low-density non-crystalline InGaZnO4 (mass density 5.24 g/cm³), Ga atom (neighbours O at 1.85, 1.86, 1.86 and 1.94 Å; nearest metal Ga at 3.03 Å; 6.12 Å from the defect) at an O vacancy holding one H (charge 0; as H on metal; the missing O was bonded to 2 Ga and 1 Zn; nearest metals Ga at 1.7 Å, Ga at 1.8 Å, Zn at 3.1 Å, Zn at 3.4 Å and In at 3.8 Å) by HSE06 on r2SCAN geometries (remark: a learned potential made the glass; this form is never the stable one in HSE06) => Ns↑ − Ns↓ in the atom's PAW sphere 0.002 electrons, p component of the local spin magnetization in the PAW sphere 0.003 electrons, spin-up minus spin-down d occupation in the atom's PAW sphere 0.001 electrons